Computed values

near-interface Al_In in an a-Al2O3/a-In3GaZn2O8 stack, 0.7 Å into the amorphous In3GaZn2O8 from interface 1, at a site bonded to 5 O by TASK (remark: one site in one model; shallow levels aren't counted) -> stable charge state q for any EF in the a-In3GaZn2O8 gap 0.00 e
interstitial zinc near the interface between amorphous HfO2 and the underlying amorphous In3GaZn2O8, 0.2 Å into the amorphous HfO2 from interface 2, bonded to 4 O at charge +2 by TASK (remark: one site in one model; shallow levels aren't counted) -> stable charge state q for any EF in the a-In3GaZn2O8 gap 2 e